Calculated properties

According to r2SCAN, Ag migration by the vacancy mechanism in TaC in Fm-3m (on Ta's site, paired with a vacancy of Ta) (remark: this method missed its lab check) has an activation energy of diffusion at a fixed vacancy concentration of 4.71 eV. According to r2SCAN, GaN (gallium mononitride) in P6_3mc (hexagonal wurtzite, held at 2 GPa hydrostatic tension) has a lattice constant a of 3.199 Å and a lattice constant c of 5.210 Å. According to TASK on r2SCAN geometries, C-doped Si (Fd-3m, 3.12 at.% substitutional C, 1.5×10²¹ cm⁻³) (periodic charge-neutral doping, pristine r2SCAN lattice constants, SOC not included) (remark: not checked against measurements) has a computed band gap of the undoped host of 1.024 eV and a computed gap between the doped cell's filled and empty bands (at the sampled k-points) of 1.039 eV. At the r2SCAN on r2SCAN+rVV10 geometries level, a C atom (bonded to H and 2 C; C-C 1.35 to 1.46 Å; the lower in binding energy of 2 such) of gaseous 1-isopropylcyclopentadiene (iPrCpH) (isolated molecular species) shows a Bader charge of C (ground state) of 0.01 e and a Bader charge of C (with the core hole, counting its charge) of -1.23 e. According to r2SCAN, fluorine diffusing interstitially in Pd2Si (dipalladium silicide) in P-62m (top of the minimum-energy path for diffusion along [001], 1 Si in the first coordination shell of F) has a Bader charge of F of -0.91 e and a Bader volume of F of 9.1 Å³. According to HSE06, interstitial O in amorphous InGaZnO4 (at a site where it rests at charge 0 as a peroxide ion, with O bonded to Ga at 1.85 Å, In at 2.28 Å, In at 2.29 Å, and O bonded to Zn at 1.96 Å, In at 2.22 Å, Fermi level at the conduction band minimum, against ½O2) (remark: a learned potential made the glass; not checked against measurements, and a related check on crystals missed; one site in one model) has a formation energy (charge 0) of 1.27 eV and a formation energy (charge -2) of -0.75 eV. According to ωB97M(2)//PBE0-D3(BJ), the gas-phase reaction BMe2(SiH3) → BMe(SiH3) + Me (remark: not checked against measurements) has a bond dissociation enthalpy at 298 K of 423.4 kJ/mol. At the r2SCAN+rVV10 level, the band of the Si-Cl stretch of Cl bonded to Si (one mode per cell) at the reacting site after the step SiH3Cl(g) → SiH2Cl* + H* (at the two atoms of one dimer (bare Si and bare Si)) on clean (2 × 1) Si(001) surface (2.4 nm² surface cell) (remark: the product may have lower forms) shows a harmonic wavenumber of 526 cm-1 and a harmonic wavenumber with D in place of H of 513 cm-1. According to r2SCAN+rVV10, W adatom (single) on W(110), top layer W_3Mg in composition (remark: not checked against measurements; the added element's arrangement is assumed) has a hopping diffusion barrier in the easiest direction of 2.746 eV and a barrier for exchange with a surface atom of 2.526 eV. At the r2SCAN+rVV10 level, CF2 adsorbed on Ge(100)-(2×1), with one OH and one H on each dimer, and every OH on the same side of the row (coverage 0.78 per nm², intact) (remark: at best metastable, as a reacted form is lower in r2SCAN+rVV10) shows a net Bader charge on the adsorbate of -0.01 e and a vacuum level shift on adsorption of 0.01 eV. At the LDA level, magnesium- and tantalum-codoped wurtzite AlN, with 16.7% and 8.33% of cation sites occupied, respectively ((0001) film, 0% biaxial strain, one Al36Mg8Ta4N48 SQS, lowest-barrier unconstrained switching path found, 48 f.u.) (remark: not checked against measurements) shows a switching barrier of 82.2 meV per formula unit. According to DD-PBE0, amorphous indium zinc oxide (5:1 In:Zn) with one O replaced by N (O site, originally CN = 3 with r(O–In) = 2.04, 2.07, 2.11 Å) (remark: a learned potential made the glass; not checked against measurements, and a related check on crystals missed; a single hole may be bound too weakly; one site in one model) has an effective correlation energy U of 0.05 eV.